Computed values

Q: What does DD-PBE0 give for H interstitial defect in a-In-Ga-Sn-Zn-O (In:Ga:Sn:Zn = 2:1:1:2 at.) (mean over sites, Fermi level at the conduction band minimum, against ½H2) (remark: a learned potential made the glass; not checked against measurements)?
A: The E_form, charge state +1 is -0.56 eV and the E_form at charge -1 (only hydride sites included at charge -1) is 0.93 eV.

Q: What does r²SCAN+rVV10//rev-vdW-DF2 give for BH2 adsorbed on Rh(111) precovered with 11.9 F per nm² (1.01 nm² cell) (remark: the same calculation in rev-vdW-DF2 missed its lab check on clean surfaces; the slab's lower magnetic state isn't used)?
A: The formation energy relative to BH3(g) and H2(g) is -1.25 eV and the change in adsorption energy relative to the clean surface (positive = weaker binding) is 1.28 eV.

Task: estimate the RPBE//rev-vdW-DF2 result for atomic P adsorbed on Al/Cu-terminated η2-CuAl(001) (axes b < c < a) (remark: the same calculation in rev-vdW-DF2 missed its lab check).
Answer: formation energy relative to PH3(g) and H2(g) -1.05 eV

Task: estimate the r²SCAN+rVV10//rev-vdW-DF2 result for CCHCHCHC adsorbed on Ir(111) precovered with 3.9 N per nm² (1.03 nm² cell) (remark: the same calculation in rev-vdW-DF2 missed its lab check on clean surfaces).
Answer: formation energy relative to CH4(g) and H2(g) 5.73 eV and change in adsorption energy relative to the clean surface (positive = weaker binding) 0.96 eV

Task: estimate the rev-vdW-DF2 result for CHCCHCC on Al/Ir-terminated IrAl(110) with 15.6 preadsorbed Al atoms/nm² (slab cell with a surface area of 1.02 nm²) (remark: this method missed its lab check on clean surfaces; the surface itself rearranges).
Answer: formation energy relative to CH4(g) and H2(g) 7.31 eV and change in adsorption energy relative to the clean surface (positive = weaker binding) 0.28 eV

Q: What does optB88-vdW//rev-vdW-DF2 give for NH2NH adsorbed on Ru(10-15) with a precoverage of 5.9 C2H5 nm⁻² (slab cell with a surface area of 1.35 nm²) (remark: the same calculation in rev-vdW-DF2 missed its lab check on clean surfaces; the layer rearranges into a higher form than its reference, and a lower one may exist; the layer has a lower arrangement that the search missed; the search may have missed a lower arrangement of the layer)?
A: The formation energy relative to NH3(g) and H2(g) is 1.02 eV and the change in adsorption energy relative to the clean surface (positive = weaker binding) is 1.04 eV.

Q: What does r2SCAN give for interstitial C near the interface of SiO2 on 4H-SiC(1-100) (5.1 Å into the amorphous SiO2 from interface 2, bonded to 1 O + 1 Si at charge +2, bonded to 1 O + 2 Si at charge -2, Fermi level at the VBM of 4H-SiC, against graphite) (remark: one site in one model; includes a wider rearrangement of the stack; its depth differs with its charge; not checked against measurements)?
A: The E_form(q = -1) is 6.99 eV.

Q: What does r²SCAN+rVV10//rev-vdW-DF2 give for SiH3SiH2 adsorbed on Si-terminated Mo3Si(110) precovered with 7.4 Br per nm² (1.35 nm² cell) (remark: the same calculation in rev-vdW-DF2 missed its lab check on clean surfaces; the layer rearranges into a higher form than its reference, and a lower one may exist; an adsorbed state may be short-lived)?
A: The formation energy relative to SiH4(g) and H2(g) is 0.14 eV.